Simulation summary

## bilayer of WSSe (Se-W-S from the bottom) on MoSSe (Se-Mo-S from the bottom) sliding from AbA BcB to AbA CaC stacking, anion positions in capital letters, lowest plane first, strained to remove the lattice mismatch
LDA results
remark: not checked against measurements
lattice constant: 3.186 Å
change in the electrostatic potential step (vacuum above minus below): 158.7 mV
switchable 2D polarization (half the magnitude of the change in the vertical dipole per area): 0.703 pC/m
sliding barrier (out of AbA CaC stacking): 25.58 meV per unit cell
sliding barrier per area (out of AbA CaC stacking): 2.909 meV/Å²
sliding barrier (out of AbA BcB stacking): 13.56 meV per unit cell

## stack of α-In2Se3-type Ga2Se3 (fourfold side down), α-In2Se3-type Ga2Se3 (fourfold side up) and α-In2Se3-type Ga2Se3 (fourfold side down) (bottom to top) in AbBcA BcAaB AbBcA stacking, atomic planes listed from the bottom, A/B/C for anions and a/b/c for cations
r2SCAN+rVV10 results
remark: not checked against measurements
lattice constant (fixed at the lone layer's): 3.776 Å
magnitude of the electrostatic potential step across a lone α-In2Se3-type Ga2Se3 layer on this lattice: 1.285 V
interlayer binding energy (per interface): 16.30 meV/Å²
electrostatic potential step (vacuum above minus below): -1286.4 mV
out-of-plane 2D polarization (positive upward): -11.39 pC/m

## 8-layer stack of BN in Ab Bc Ca Ab Bc Ca Ab Bc stacking, atomic planes listed from the bottom, A/B/C for anions and a/b/c for cations
LDA results
remark: not checked against measurements
lattice constant (fixed at the lone layer's): 2.489 Å
electrostatic potential step (vacuum above minus below): 1037.0 mV
out-of-plane 2D polarization (positive upward): 9.182 pC/m

## 5-layer stack of WS2 in AbA CaC AbA BaB AcA stacking, atomic planes listed from the bottom, A/B/C for anions and a/b/c for cations
optB86b-vdW results
remark: not checked against measurements
lattice constant (fixed at the lone layer's): 3.168 Å
interlayer binding energy (per interface): 25.17 meV/Å²
electrostatic potential step (vacuum above minus below): -57.7 mV
out-of-plane 2D polarization (positive upward): -0.511 pC/m

## a bilayer of α-In2Se3 (fourfold side down) sliding from AbBcA BcCaB to AbBcA CaAbC stacking, sites lettered from the bottom, anions in capitals
rev-vdW-DF2 results
remark: not checked against measurements; a layer's own planes slip at some shifts, so it may keep its form only by symmetry
lattice constant (fixed at the lone layer's): 4.057 Å

## 2L-HfSe2 (antiparallel, AbC AcB → AbC BaC sliding), 2 GPa pressure applied perpendicular to the layers, first letter is the lowest site, anion sites in capitals
r2SCAN+rVV10 results
remark: not checked against measurements
lattice constant (fixed at the lone layer's): 3.748 Å
change in the electrostatic potential step (vacuum above minus below): -154.7 mV
switchable 2D polarization (half the magnitude of the change in the vertical dipole per area): 0.685 pC/m
sliding barrier: 25.24 meV per unit cell
sliding barrier per area: 2.075 meV/Å²
peak interlayer shear stress: 480 MPa

## 5-monolayer-thick MoS2 film stacked AbA/BcB/AbA/BaB/AcA from bottom to top, atomic planes listed from the bottom, A/B/C for anions and a/b/c for cations
optB86b-vdW results
remark: not checked against measurements
lattice constant (fixed at the lone layer's): 3.161 Å
interlayer binding energy (per interface): 25.25 meV/Å²
electrostatic potential step (vacuum above minus below): -59.2 mV
out-of-plane 2D polarization (positive upward): -0.524 pC/m

## parallel-stacked bilayer H-MoTe2 sliding from AbA BcB to AbA CaC, 0.5 GPa pressure applied perpendicular to the layers, first letter is the lowest site, anion sites in capitals
rev-vdW-DF2 results
remark: not checked against measurements
lattice constant (fixed at the lone layer's): 3.523 Å
change in the electrostatic potential step (vacuum above minus below): 131.9 mV
switchable 2D polarization (half the magnitude of the change in the vertical dipole per area): 0.584 pC/m
2D elastic constant C11 of one layer: 88.5 N/m
2D elastic constant C12 of one layer: 19.6 N/m

## an antiparallel bilayer of ZrS2 on GaSe sliding from AbbA BaC to AbbA CbA stacking, sites lettered from the bottom, anions in capitals, strained to a common lattice
r2SCAN+rVV10 results
remark: not checked against measurements
lattice constant: 3.715 Å
biaxial strain of the GaSe layer: -0.96 %
biaxial strain of the ZrS2 layer: 1.04 %
change in the electrostatic potential step (vacuum above minus below): -7.9 mV
switchable 2D polarization (half the magnitude of the change in the vertical dipole per area): 0.035 pC/m
interlayer binding energy (in AbbA CbA stacking): 16.09 meV/Å²

## 4-layer stack of InSe in AbbA BccB CbbC BccB stacking, atomic planes listed from the bottom, A/B/C for anions and a/b/c for cations
r2SCAN+rVV10 results
lattice constant (fixed at the lone layer's): 4.005 Å

## an antiparallel bilayer of PtSe2 sliding from AbC AcB to AbC BaC stacking, under a vertical pressure of 1 GPa, sites lettered from the bottom, anions in capitals
r2SCAN+rVV10 results
remark: not checked against measurements
lattice constant (fixed at the lone layer's): 3.687 Å
change in the electrostatic potential step (vacuum above minus below): -196.5 mV
switchable 2D polarization (half the magnitude of the change in the vertical dipole per area): 0.870 pC/m
sliding barrier: 35.30 meV per unit cell
sliding barrier per area: 2.998 meV/Å²
peak interlayer shear stress: 712 MPa

## 4L-WSe2 (AbA/BcB/CaC/BcB), atomic planes listed from the bottom, A/B/C for anions and a/b/c for cations
optB86b-vdW results
remark: not checked against measurements
lattice constant (fixed at the lone layer's): 3.297 Å
interlayer binding energy (per interface): 24.80 meV/Å²
electrostatic potential step (vacuum above minus below): -50.7 mV
out-of-plane 2D polarization (positive upward): -0.449 pC/m